According to r2SCAN meta-GGA, Ba3YRu2O9 [P-3m1] has a volume per atom of 14 Å3/atom.
At the HSE06 hybrid DFT level, Pb3GeO5 [P21] shows a calculated smallest direct gap of 3.40 eV, a calculated E$_{g}$^SOC of 3.14 eV and a calculated smallest direct gap including spin–orbit coupling (SOC) of 3.25 eV.
According to r²SCAN+rVV10, Hg4CdTeSe4 [I-4m2] has a crystal density of 7.52 g/cm³.
At the r²SCAN+rVV10 level, CrCuCs$_{2}$S$_{4}$ [C2/c] shows a formation enthalpy of -1.0 eV per atom.
According to HSE06 hybrid DFT, Au$_{3}$Ag$_{2}$F$_{6}$ [R$\bar{3}$c] has a calculated E$_{g}$^SOC of 0.00 eV.
At the r²SCAN+rVV10 shifted to the HSE06 gap level, PaK$_{3}$Ge$_{2}$Se$_{6}$ [C2/m] shows a refractive index n (λ → ∞) of 2.63, an electronic contribution to the dielectric constant of 6.94, a n(589 nm) of 2.90, a long-wavelength birefringence of 0.376, a refractive-index anisotropy at 589 nm of 0.558 and a direct absorption onset at α = 1 μm⁻¹ of 2.59 eV.
At the r2SCAN meta-GGA level, InO [I4/mmm] shows a band gap pressure coefficient of 75.4 meV/GPa, a calculated ∂E$_{g}$/∂(ln V) of -7.26 eV, a calculated dE_g^dir/d ln V of -7.26 eV and a bulk modulus of elasticity of 96.4 GPa.
According to r²SCAN+U, Rb3Ag2UCl9 [C2/m] has a nearest-neighbour bond length d(Ag–Cl) of 2.60 Å, a nearest-neighbour bond length d(U–Cl) of 2.62 Å and a nearest-neighbour bond length d(Rb–Cl) of 3.28 Å.
According to r2SCAN meta-GGA, Gd5Fe2B6 [R-3m] has a Gd 5d PDOS at E$_{F}$ (states/eV/Gd atom) of 0.54, a Gd 4f PDOS at E$_{F}$ (states/eV/Gd atom) of 0.024, a Fe 3d PDOS at E$_{F}$ (states/eV/Fe atom) of 0.94 and a B 2p PDOS at E$_{F}$ (states/eV/B atom) of 0.10.
According to r2SCAN meta-GGA, CuNi$_{4}$La$_{2}$P$_{3}$ [P$\bar{4}$m2] has a La 5d PDOS at E$_{F}$ (states/eV/La atom) of 0.45, a La 4f PDOS at E$_{F}$ (states/eV/La atom) of 0.076, a Ni 3d PDOS at E$_{F}$ (states/eV/Ni atom) of 0.58, a Cu 3d PDOS at E$_{F}$ (states/eV/Cu atom) of 0.10 and a P 3p PDOS at E$_{F}$ (states/eV/P atom) of 0.30.
According to r2SCAN meta-GGA, NbLiK$_{2}$O$_{4}$ [P2$_{1}$/c] has a conduction-band effective mass at 18° from [101] of 0.59 m0, an electron mass parallel to the b-axis of 0.60 m0 and a conduction-band effective mass at 17° from [10$\bar{1}$] of 0.65 m0.
At the r2SCAN meta-GGA level, YPd4Al [Cmmm] shows a compression modulus of 143 GPa.
At the HSE06 hybrid DFT level, CuBaBr$_{4}$ [I$\bar{4}$m2] shows a calculated smallest direct gap of 2.22 eV.
At the r2SCAN meta-GGA level, Am(OH)2Cl [P21/m] shows a maximum spin moment within an atomic sphere of 5.52 Bohr magnetons.
According to r2SCAN meta-GGA, Zn$_{5}$MnHf$_{6}$ [Immm] has an Im ε$_{inter}$ at ħω = 0.5 eV of 27, an Im ε$_{inter}$ at ħω = 0.75 eV of 22, an Im ε$_{inter}$ at ħω = 1 eV of 30, an Im ε$_{inter}$ at ħω = 1.25 eV of 31, an Im ε$_{inter}$ at ħω = 1.5 eV of 31 and an Im ε$_{inter}$ at ħω = 2 eV of 27.
According to r²SCAN+rVV10, Np$_{2}$CdCs$_{2}$Se$_{6}$ [C2/m] has a volume per atom of 34 Å3/atom.